[mBJ] alpha-germanium nitride (remark: doubtful): harmonic mean of the directional hole effective masses = 1.557 m0